DFT (PBEsol) run on BaPbSr₂Hf₄O₁₂ in I4/mmm, +1% biaxial strain parallel to (001) (remark: doubtful) finished: hole mass (harmonic mean over directions) = 1.298 m_e
r2SCAN meta-GGA run on Cs₃YBr₆ in Fm3̄m, at 6 GPa (remark: doubtful) finished: hole mass (harmonic mean over directions) = 0.869 m_e
DFT (PBEsol) run on Ta₂O₅ in Pmmn finished: hole mass (harmonic mean over directions) = 2.165 m_e
DFT (PBE) run on Ag₂PbO₂ in C2/c, -1% uniaxial strain parallel to [100] (remark: doubtful) finished: hole mass (harmonic mean over directions) = 1.029 m_e
DFT (PBEsol) run on GeSiO₄ in P6₃, +1.5% uniaxial strain parallel to [0001] finished: hole mass (harmonic mean over directions) = 2.102 m_e, energy relative to the unstrained cell = 2.027 meV/atom, uniaxial stress, positive in tension = 2.704 GPa
DFT-LDA run on Sn3SeO6 in P-1 (remark: doubtful) finished: hole mass (harmonic mean over directions) = 2.378 m_e
PBE+D3(BJ) run on ZnSiN₂ in R3m finished: hole mass (harmonic mean over directions) = 0.576 m_e
mBJ run on CdZnTe₂ in P3m1, +0.75% biaxial strain parallel to (0001) finished: hole mass (harmonic mean over directions) = 0.376 m_e
SCAN run on YbMg₂SbBi in P3m1, under uniaxial strain of -2.25% in the [0001] direction, other dimensions fixed (remark: 4f levels left out) finished: hole mass (harmonic mean over directions) = 0.195 m_e, energy relative to the unstrained cell = 3.171 meV/atom, uniaxial stress, positive in tension = -1.687 GPa
DFT (PBE) run on K₂HF in P4/mmm finished: hole mass (harmonic mean over directions) = 1.224 m_e
GFN1-xTB (tight binding) run on MoSSe in P6̄m2, under uniaxial strain of -1.5% in the [112̄0] direction, other dimensions fixed (remark: doubtful) finished: hole mass (harmonic mean over directions) = 1.479 m_e
DFT (PBE) run on TiSiO₄ in Cmmm finished: hole mass (harmonic mean over directions) = 1.781 m_e
DFT (PBE) run on KScTi₂O₆ in I4̄2m finished: hole mass (harmonic mean over directions) = 1.095 m_e
mBJ run on Mg₄ZnCdO₆ in Pm, -1% biaxial strain parallel to (001) finished: hole mass (harmonic mean over directions) = 1.652 m_e
rVV10 run on Ge4SSeTe2 in Pm finished: hole mass (harmonic mean over directions) = 0.516 m_e
r2SCAN meta-GGA run on wurtzite GaAs in P63mc, -0.75% uniaxial strain along [11-20] finished: hole mass (harmonic mean over directions) = 0.147 m_e, energy relative to the unstrained cell = 0.513 meV/atom, uniaxial stress, positive in tension = -0.948 GPa [measured: unstrained GaAs (zinc blende, F-43m): hole mass 0.5 m_e]
r2SCAN+D4 run on Sb2O3 in Fd-3m finished: hole mass (harmonic mean over directions) = 2.162 m_e
GFN1-xTB (tight binding) run on WMoS4, sheet, -0.75% biaxial strain in its plane (remark: doubtful) finished: hole mass (harmonic mean over directions) = 1.276 m_e
DFT (PBE) run on HfTiO₄ in Pmn2₁, at 2 GPa finished: hole mass (harmonic mean over directions) = 2.087 m_e
DFT (PBE) run on MgCdSiGeO6 in R3, +2.25% biaxial strain in the (0001) plane (remark: doubtful) finished: hole mass (harmonic mean over directions) = 2.389 m_e
DFT (PBE) run on BaAl₂TiO₆ in P4/mmm finished: hole mass (harmonic mean over directions) = 1.774 m_e
DFT (PBEsol) run on K4ZrCO6 in Imm2 (remark: doubtful) finished: hole mass (harmonic mean over directions) = 3.882 m_e
mBJ run on ringwoodite (Mg₂SiO₄), -0.8% uniaxial strain parallel to [110] (remark: doubtful) finished: hole mass (harmonic mean over directions) = 2.622 m_e
PBEsol+D3(BJ) run on Au₂H₂PCl in Pm finished: hole mass (harmonic mean over directions) = 0.198 m_e
MS2 run on Bi₂Te₃ in R3̄m, +0.75% biaxial strain parallel to (0001) (remark: doubtful: the gap is so narrow that the bands may be inverted) finished: hole mass (harmonic mean over directions) = 0.056 m_e [measured: unstrained Bi2Te3 (R-3m): hole mass 0.2 m_e (300 K)]
DFT (PBEsol) run on Sr2SnZrO6 in Pmm2, at 8 GPa (remark: doubtful) finished: hole mass (harmonic mean over directions) = 1.270 m_e
LAK run on Sc₃AlN₄ in P4̄3m finished: hole mass (harmonic mean over directions) = 1.986 m_e
r2SCAN meta-GGA run on In₆P₅As in C222 finished: hole mass (harmonic mean over directions) = 0.144 m_e
DFT (PBEsol) run on GeTe, freestanding sheet finished: hole mass (harmonic mean over directions) = 0.073 m_e
DFT (PBE) run on CuAu-ordered Ga₂PAs in P4̄m2 finished: hole mass (harmonic mean over directions) = 0.120 m_e
DFT (PBEsol) run on Li4TiCO6 in C2 finished: hole mass (harmonic mean over directions) = 1.963 m_e
DFT (PBEsol) run on CaCl₂, freestanding sheet, uniaxially strained in-plane by +3%, normal to a shortest lattice vector (remark: doubtful) finished: hole mass (harmonic mean over directions) = 3.186 m_e